{"formula": "ZrPtGa", "sg": "P-62c", "xc": "r2SCAN+SOC", "density of states within about 0.4 eV of the Fermi energy [states/eV per atom]": 0.338}
{"formula": "Sr2PtNi3Sb4", "sg": "P-4m2", "case": "neutral Sb vacancy (VSb) (site 2 of 3), 30-atom cell", "xc": "optB88-vdW", "density of states within about 0.4 eV of the Fermi energy [states/eV per atom]": 0.601}
{"formula": "SnGeSi", "sg": "P-3m1", "case": "neutral Si-on-Sn antisite (SiSn), 24-atom cell", "xc": "MN15-L", "density of states within about 0.4 eV of the Fermi energy [states/eV per atom]": 0.183}
{"formula": "Ag2Cu3", "sg": "P42/m", "xc": "HSE12", "density of states within about 0.4 eV of the Fermi energy [states/eV per atom]": 0.216}
{"formula": "CsCl-type FeSi", "case": "Ge on the Si site (GeSi), 1 in 16", "xc": "PBEsol", "density of states within about 0.4 eV of the Fermi energy [states/eV per atom]": 0.497}
{"formula": "Pt3Al", "sg": "P4/mbm", "case": "Na substituting for Al, 1 in 8", "xc": "r2SCAN", "density of states within about 0.4 eV of the Fermi energy [states/eV per atom]": 0.603}
{"formula": "ScCr2Pd9", "sg": "P4/mmm", "xc": "r2SCAN", "remark": "not the ground state", "density of states within about 0.4 eV of the Fermi energy [states/eV per atom]": 1.002, "spin polarization near the Fermi level [%]": 35.67, "largest local spin magnetic moment μ_spin [Bohr magnetons]": 3.454}
{"formula": "ZrIrPdAl", "sg": "F-43m", "xc": "PBEsol", "density of states within about 0.4 eV of the Fermi energy [states/eV per atom]": 0.577}
{"formula": "SrAu2AgZn2", "sg": "P-3m1", "case": "neutral Sr vacancy, 36-atom cell", "xc": "vdW-DF2", "remark": "doubtful", "density of states within about 0.4 eV of the Fermi energy [states/eV per atom]": 0.369}
{"formula": "orthorhombic PtSi", "xc": "r2SCAN", "density of states within about 0.4 eV of the Fermi energy [states/eV per atom]": 0.238}
{"formula": "YAlSi", "sg": "P31m", "case": "neutral Y vacancy (VY), 54-atom cell", "xc": "r2SCAN+rVV10", "density of states within about 0.4 eV of the Fermi energy [states/eV per atom]": 0.392}
{"formula": "MnPd2Ga", "sg": "P4/mmm", "case": "neutral Mn vacancy, 32-atom cell", "xc": "PBEsol", "density of states within about 0.4 eV of the Fermi energy [states/eV per atom]": 0.454, "spin polarization near the Fermi level [%]": -52.86, "net spin magnetic moment per cell [Bohr magnetons]": 30.42, "largest local spin magnetic moment μ_spin [Bohr magnetons]": 3.927}
{"formula": "TaTi2SnSe8", "sg": "P3m1", "xc": "OFR2", "density of states within about 0.4 eV of the Fermi energy [states/eV per atom]": 0.355}
{"formula": "Ta3Cu", "sg": "Pm-3n", "xc": "PBEsol", "density of states within about 0.4 eV of the Fermi energy [states/eV per atom]": 1.119}
{"formula": "CsCl-type VRu", "xc": "HSE06", "density of states within about 0.4 eV of the Fermi energy [states/eV per atom]": 1.167}
{"formula": "Ag12In3Au", "sg": "Fmm2", "xc": "r2SCAN", "density of states within about 0.4 eV of the Fermi energy [states/eV per atom]": 0.277, "energy of mixing ΔE_mix (reference states: Ag3In and Ag3Au, both in space group Pmmn) [meV atom⁻¹]": 0.009}
{"formula": "LaTiO3", "sg": "R-3c", "case": "neutral He interstitial (He(i)), 30-atom cell", "xc": "HSE12s", "density of states within about 0.4 eV of the Fermi energy [states/eV per atom]": 0.337}
{"formula": "BaSr2Cu", "sg": "R3m", "xc": "r2SCAN", "density of states within about 0.4 eV of the Fermi energy [states/eV per atom]": 1.009}
{"formula": "PtAg15", "sg": "P-6m2", "case": "neutral C interstitial (C(i)), 32-atom cell", "xc": "HSE06", "density of states within about 0.4 eV of the Fermi energy [states/eV per atom]": 0.227}
{"formula": "Ba2Zn3In2", "sg": "C2/m", "case": "neutral Zn self-interstitial (Zn(i)), 28-atom cell", "xc": "HSE06", "density of states within about 0.4 eV of the Fermi energy [states/eV per atom]": 0.545}
{"formula": "SrCoRuGe2", "sg": "I-4m2", "xc": "HISS", "density of states within about 0.4 eV of the Fermi energy [states/eV per atom]": 0.331}
{"formula": "Ba2Ag3GaAl4", "sg": "P-4m2", "case": "Cu on the Ag site (CuAg) (5-fold site), 16.7% Cu", "xc": "rev-vdW-DF2", "remark": "doubtful: this method may have relaxed the cell to another structure than the given one", "density of states within about 0.4 eV of the Fermi energy [states/eV per atom]": 0.572}
{"formula": "Pt2Sn3", "sg": "P63/mmc", "case": "Al on the Sn site (AlSn) (10-fold site), 16.7% Al", "xc": "HLE17", "density of states within about 0.4 eV of the Fermi energy [states/eV per atom]": 0.344}
{"formula": "ordered Ta0.75Nb0.25Co3", "sg": "Cmmm", "case": "neutral Ta vacancy (VTa) (site 1 of 2), 32-atom cell", "xc": "PBEsol", "density of states within about 0.4 eV of the Fermi energy [states/eV per atom]": 1.180, "spin polarization near the Fermi level [%]": -40.32, "net spin magnetic moment per cell [Bohr magnetons]": 17.07, "largest local spin magnetic moment μ_spin [Bohr magnetons]": 1.116}